Within DFT-LDA, Pt3PdS8 (space group R-3m) is found to have a conduction-band effective mass of 0.35 m₀.
Within rVV10, a sheet of LaH2I (space group P-3m1) (2 layers) is found to have a conduction-band effective mass of 1.30 m₀.
Within rMGGAC, an atomically thin sheet of CrS2 (chromium disulfide) (space group R3m) (N = 3 layers) is found to have a conduction-band effective mass of 0.87 m₀.
Within r2SCAN meta-GGA, ScAlTaNbO8 (space group Cm) is found to have a conduction-band effective mass of 1.21 m₀.
RhAl3S6 (space group R-3) was studied in r2SCAN meta-GGA, where its conduction-band effective mass equals 0.70 m₀.
Within rSCAN, RbCdSbBr2Cl4 (space group C2) (remark: doubtful) is found to have a conduction-band effective mass of 1.31 m₀.
Within r2SCAN meta-GGA, RuOsTe4 (space group P2/m) is found to have a conduction-band effective mass of 0.71 m₀.
Pb5GeSe6 (space group P-62m) was studied in HSE12s (remark: doubtful: the gap is so narrow that the bands may be inverted), where its conduction-band effective mass equals 0.14 m₀.
A sheet of MgVI4 (space group P2/m) (2 layers) was studied in HSE06+D3, where its conduction-band effective mass equals 0.35 m₀.
TaNbN2 (space group Imm2) was studied in DFT (PBEsol), where its conduction-band effective mass equals 0.45 m₀.
An atomically thin sheet of CuTeSeCl (space group P21/c) (N = 2 layers) was studied in r2SCAN+D3(BJ), where its conduction-band effective mass equals 1.86 m₀.
SnPb2TeO4Br2 (space group Amm2) was studied in MS0, where its conduction-band effective mass equals 0.33 m₀.
Within DFT (PBEsol), Hf3TiSe8 (space group P1) (remark: doubtful: the gap is so narrow that the bands may be inverted) is found to have a conduction-band effective mass of 0.88 m₀.
Within r2SCAN meta-GGA, MgPbSSe (space group P-6m2) (remark: doubtful) is found to have a conduction-band effective mass of 0.68 m₀.
Within DFT (PBEsol), CaCu2GeSe4 (space group I-42m) is found to have a conduction-band effective mass of 0.12 m₀.
Within r2SCAN+D3(BJ), a sheet of RhTeCl (space group C2/m) (2 layers) is found to have a conduction-band effective mass of 0.45 m₀.
Within DFT (PBEsol), BaSrGe2N4 (space group I-4) is found to have a conduction-band effective mass of 0.30 m₀.
Within optB86b-vdW, InSbS (space group C2/m) is found to have a conduction-band effective mass of 0.17 m₀.
BaCaCdAsBi (space group Cmc21) was studied in r2SCAN meta-GGA, where its conduction-band effective mass equals 0.12 m₀.
Within rVV10, a sheet of ZrPtSSe3 (space group Pm) (3 layers) (remark: doubtful: the gap is so narrow that the bands may be inverted) is found to have a conduction-band effective mass of 0.63 m₀.
Within r2SCAN meta-GGA, BaMgBiF (space group P4/nmm) is found to have a conduction-band effective mass of 0.34 m₀.
Within DFT (PBEsol), SiGe5O12 (space group Cm) is found to have a conduction-band effective mass of 0.45 m₀.
An atomically thin sheet of SnWMoS6 (space group Cm) (layer number N = 1) was studied in HISS+SOC, where its conduction-band effective mass equals 0.77 m₀.
A sheet of Cu2SnCl6 (space group R3) (4 layers) was studied in HISS, where its conduction-band effective mass equals 0.62 m₀.